Simulation summary

Crystal & Space group & Case & Functional & Remark & Result \\
\hline
(10-10) Sc2TiB6 surface & P6/mmm & 4.6 Å film & HSE06 & doubtful: it includes the strain energy of another functional's geometry & specific surface energy 3.13 J/m^2 \\
Ca2Au8Sn & P-1 & neutral Ca_i, 33-atom cell & PBEsol & doubtful: the cell, or its vacuum, may be too small for this result & DOS within ~0.4 eV of EF 0.311 states/eV per atom \\
Pt2Si3 & P6_3/mmc & Ni_Pt, 1 in 16 & r2SCAN & - & a-axis length 3.893 Å; c-axis length 11.97 Å; mean distance between the dopant and its 8 nearest neighbours 2.405 Å; per-atom volume change ΔV/V0 -1.183 % \\
BaAs2P & C2/m & - & r2SCAN & - & harmonic mean of the directional hole effective masses 0.578 mₑ \\
TiTaRu2 & Cmmm & Nb substituting for Ti (site 2 of 2), 1 in 6 & r2SCAN+D3(BJ) & - & substitution energy E_sub 1.44 eV \\
Sc6Sn2Si & P31m & - & r2SCAN & - & DOS within ~0.4 eV of EF 1.156 states/eV per atom \\
BeZnTe2 & P3m1 & - & HSE12s & - & calculated smallest direct gap 2.808 eV; harmonic mean of the directional hole effective masses 0.332 mₑ \\
low-temperature orthorhombic La2NiO4 & - & P_O (next to 2 Ni), 6.25% P & BEEF-vdW & - & DOS within ~0.4 eV of EF 0.286 states/eV per atom; spin polarization near EF -26.46 %; cell spin magnetic moment 3.584 μ_B; maximum spin magnetic moment on a single atom 1.163 μ_B \\
(001) CaMgIn surface & Pnma & 8.7 Å film & r2SCAN+SOC & - & vacuum work function 3.14 eV \\
BaZrPd2Sb2 & P-3m1 & - & PET-OMAD-S (machine-learned potential) & - & Voigt–Reuss–Hill shear modulus 34.53 GPa; VRH Young's modulus 89.68 GPa; elastic stiffness coefficient c11 154.3 GPa; elastic stiffness coefficient c12 70.92 GPa; elastic stiffness coefficient c13 42.12 GPa; elastic stiffness coefficient c33 87.65 GPa \\
(110) Pd2ZnIn surface & Fm-3m & 8.9 Å film & LDA & - & DOS within ~0.2 eV of EF 0.416 states/eV per atom \\
(101) SrMnSb2 surface & P4/nmm & 4.1 Å film & r2SCAN & not the ground state & vacuum work function 3.95 eV \\
WTiO4 & P21212 & (100) surface, 7.0 Å film & SevenNet-l3i5 (machine-learned potential) & - & specific surface energy 1.24 J/m^2 \\
Ba2CdSb2 & Ibam & neutral Va_Cd, 30-atom cell & HSE06 & - & calculated largest gap near EF 0.813 eV; calculated highest occupied to lowest unoccupied eigenvalue gap 0.000 eV \\
(110) MgTiIrGa surface & F-43m & 6.6 Å film & LDA & - & vacuum work function 3.86 eV \\
Pd2Si & P-62m & - & LDA & - & DOS within ~0.4 eV of EF 0.225 states/eV per atom \\